Calculations on a Cr-on-Ru substitution in ruthenium monoaluminide (space group Pm-3m) with r²SCAN yield a defect relaxation volume (216-site supercell) of 2.3 Å^3, a nearest defect atom–Al distance of 2.66 angstrom, a Bader charge on the Cr point-defect atom of 0.26 e and an on-site magnetic moment of the Cr point defect, component along the net moment of the supercell of 3.16 μ_B.
With r²SCAN, we obtain for wurtzite AlN with Sc on 45.8% of the cation sites (stress-free, one quasi-random Al26Sc22N48 cell) a √(C33^D/ρ) of 8.04 km s⁻¹.
Calculations on the etch step (*Si)2(*SiH)GeH + H(g) → (*Si)2GeH2 + *SiH• (H• breaking the Ge-Si dimer bond, from the Ge side) on Si0.5Ge0.5(100) (2×1) reconstruction with one H on each atom of the dimers (at a site where one Ge atom starts bonded to H at 1.54, Si at 2.40, Si at 2.41, Si at 2.44 Å, 1.22 nm² cell) with ωB97M-V//r2SCAN+rVV10 (remark: not checked against measurements; one random arrangement of the alloy) yield a ΔE_rxn (separated reactants → product) of -1.07 eV.
Calculations on HfCl4 adsorbate on a clean TiO2(101) substrate (anatase phase) (coverage 0.86 per nm², intact) with r2SCAN+rVV10 yield a slab deformation energy of 1.91 eV, a molecular deformation energy on adsorption of 3.01 eV, an interaction energy of the strained adsorbate and surface in the distortion/interaction analysis of -7.57 eV, a nonlocal correlation contribution to the adsorption energy (dispersion) of -0.64 eV, a zero-point energy change upon adsorption (ΔZPE) of 0.04 eV and a largest harmonic wavenumber of the adsorbed species of 386 cm^-1.
Calculations on the reaction SiI3CH2CHCH2* → SiI2CH2CHCH2* + I* on Si-terminated IrSi(011) (axes b < a < c) with r2SCAN+rVV10//rev-vdW-DF2 (remark: not checked against measurements) yield an energy of reaction with all species adsorbed separately of -1.97 eV.
Calculations on an In atom (bonded to 6 O at 2.07 to 2.33 Å) in In-Ga-Zn oxide (amorphous, 1:1:2 metal atomic ratio) (defect-free, quenched sample 1) with r²SCAN (remark: such values missed their lab check, which had only other elements; a learned potential made the glass) yield a ¹¹⁵In C_Q of 195 MHz and an EFG asymmetry parameter η of 0.83.
With r²SCAN, we obtain for substitutional N at the O site in amorphous InGaZnO4 (at an O site originally bonded to Ga at 1.88 Å, Ga at 1.96 Å, Zn at 2.08 Å, In at 2.28 Å, Fermi level at the conduction band minimum, against ½N2 and ½O2) (remark: a learned potential made the glass; not checked against measurements, and a related check on crystals missed; a single hole may be bound too weakly; one site in one model) a formation energy in charge state 0 of 4.72 eV.
Calculations on an ordered monolayer of the thiol C11H22S (R-SH → RS* + ½ H2, R = undec-10-enyl) on clean copper (111) surface (4.55 molecules per nm², 1 per cell) with BEEF-vdW on rev-vdW-DF2 geometries (remark: this kind of calculation missed its lab check; without the metal adatoms that real thiolates bind; such changes were mostly too negative) yield a work-function modification Δϕ due to the coating of -0.61 eV.
With scalar-relativistic CCSD(T), we obtain for a pair of neutral Cr and Ba atoms in vacuum (lowest electronic state found, relative to the separate atoms) (remark: not checked against measurements) an interaction potential at an internuclear distance of 0.4 Å of 3970.5 eV, an interaction potential at an internuclear distance of 0.45 Å of 2852.2 eV, an interaction potential at an internuclear distance of 0.5 Å of 2048.5 eV, an interaction potential at an internuclear distance of 0.6 Å of 1105.3 eV, an interaction potential at an internuclear distance of 0.7 Å of 649.1 eV and an interaction potential at an internuclear distance of 0.8 Å of 407.4 eV.
With optB88-vdW//rev-vdW-DF2, we obtain for CHCN(ads) → CH(ads) + CN(ads) on Ni(111) (remark: the same calculation in rev-vdW-DF2 missed its lab check) an activation energy from the adsorbed reactant of 0.76 eV.
With optB88-vdW//rev-vdW-DF2, we obtain for CH3CH2CH2* → CH3CHCH2* + H* on C49 TiSi2(021) (Si-terminated, a < c < b setting) (remark: not checked against measurements) an energy of reaction with all species adsorbed separately of 0.39 eV.
Calculations on a Ga atom (neighbours O at 1.81, 1.88, 1.93 and 1.95 Å; H at 2.13 Å; nearest metal Ga at 2.86 Å; 2.13 Å from the defect) at interstitial H (charge 0; as H on metal; nearest metals Zn at 1.7 Å, Ga at 2.1 Å, Ga at 2.6 Å, Ga at 2.7 Å and Ga at 3.1 Å) in In-Ga-Zn oxide (amorphous, 1:4:1 metal atomic ratio) with r²SCAN (remark: a learned potential made the glass; this form is never the stable one in HSE06) yield an integrated s spin density within the atom's PAW sphere of -0.005 electrons, a p-electron spin moment of the atom within its PAW sphere of -0.004 electrons and a d component of the site-projected spin magnetisation (PAW sphere) of 0.007 electrons.
With LAK on r2SCAN geometries, we obtain for an O atom (bonded to 3 In and 1 Zn; to 3 In and 2 Zn without the defect; 3.16 Å from the defect) at an O vacancy (charge 0; the missing O was bonded to 1 In and 2 Zn; nearest metals In at 1.2 Å, Zn at 2.3 Å, Zn at 2.4 Å, In at 3.0 Å and Zn at 3.1 Å) in In-Ga-Zn oxide (amorphous, 2:1:3 metal atomic ratio) (remark: such values missed their lab check; a learned potential made the glass; includes a lasting rearrangement of the glass) a ¹⁷O QCC (C_Q) of 2.10 MHz.
With ωB97M-V//ωB97X-D3(BJ), we obtain for gas-phase elimination of the NH2⁻ anion from Mo(NH2)2⁻ to leave Mo(NH2) (remark: not checked against measurements; a structure keeps a stray imaginary mode) a reaction energy for dissociation at 0 K of 3.47 eV.
With LAK + Boltzmann transport with a constant mean free path, we obtain for rutile niobium(IV) oxide (space group P4_2/mnm) (r2SCAN structure) (remark: the same calculation in r2SCAN missed its lab check; the lattice has imaginary phonons at 295 K in one or more functionals; so anisotropic that a polycrystal's value can lie far from the mean) a normal Hall coefficient at 295 K (low field along a, negative for n-type conduction) of -2.12 ×10⁻¹⁰ m³/C, an ordinary weak-field Hall coefficient at 295 K with the field along the c axis (negative for electron-like carriers) of -2.19 ×10⁻¹⁰ m³/C and a direction-averaged ordinary low-field Hall coefficient RH at 295 K (negative for electrons) of -2.14 ×10⁻¹⁰ m³/C.
With ωB97M-V//ωB97X-D3(BJ), we obtain for the gas-phase dissociation PdCp(allyl)⁺ → PdCp + allyl⁺ (remark: not checked against measurements; far from the other functionals; a structure keeps a stray imaginary mode) a reaction energy for dissociation at 0 K of 3.89 eV.
With PBEsol, we obtain for TiO2:W (rutile, 2 W_Ti and 1 V_Ti in 8 formula units) (lowest arrangement found, stress-free, space group C2/m, the ideal rutile cell's axes a ≤ b) (remark: not checked against measurements) a unit cell parameter a of 4.645 angstrom, a b lattice parameter of 4.645 angstrom, a cell length c of 2.950 angstrom, a volume per f.u. of 31.83 Å^3 and a maximum angular distortion of the unit cell from 90° of 0.2 deg.
With r2SCAN+rVV10, we obtain for t-phase ZrO2 (space group P42/nmc) with 6.25 cation% Ba and 6.25 cation% Mo (stress-free, one quasi-random Zr28Ba2Mo2O64 cell) (remark: the tetragonal cell is distorted, and is tetragonal only on average) a mean qB(Ba) of 1.55 e, a mean qB(Zr) of 2.69 e, a mean qB(Mo) of 2.81 e and a mean qB(O) of -1.31 e.
Calculations on Co(CO)(g) dissociating to Co(g) and CO(g) with CCSD(T)//ωB97X-D3(BJ) (remark: not checked against measurements) yield a bond dissociation energy (BDE) at 0 K of 1.33 eV.
With HSE06, we obtain for As on Al's site in AlSb (space group F-43m) a lowest stable charge state q of 0.00 e.
With CCSD(T)//ωB97X-D3(BJ), we obtain for the ligand redistribution AlH(CH3)2(g) + Zn(C2H5)2(g) → AlH(C2H5)(CH3)(g) + Zn(C2H5)(CH3)(g) (remark: not checked against measurements) a H(products) − H(reactants) at 298 K of -0.6 kJ/mol.
With B2GP-PLYP-D3(BJ)//ωB97X-D3(BJ), we obtain for the electron-induced heterolytic cleavage FeCl(CO)3 → Fe(CO)3⁺ + Cl⁻ in the gas phase (remark: not checked against measurements; a ground state's spin is unsure) a minimum energy thermochemically required for the reaction at 0 K of 7.35 eV.
Calculations on the reaction MoO2* → MoO* + O* on Si-terminated tetragonal MoSi2(112) precovered with 12.1 O per nm² (1.24 nm² cell) with RPBE//rev-vdW-DF2 (remark: this method puts whole depositions too far uphill; the surface itself rearranges; the layer rearranges into a higher form than its reference, and a lower one may exist; an adsorbed atom has sunk below the surface; the layer has a lower arrangement that the search missed; may include a further rebuilding of the surface; the products may have a lower form, or attract) yield an energy of reaction with all species adsorbed separately of 0.33 eV.
Calculations on the electron-induced breakup of a free Sn(SiH3) molecule into atomic tin, the SiH3⁺ cation and 2 outgoing electrons with PBE0-D3(BJ)//ωB97X-D3(BJ) (remark: not checked against measurements; an atom's spin-orbit lowering may be too small) yield a minimum energy thermochemically required for the reaction at 0 K of 10.39 eV.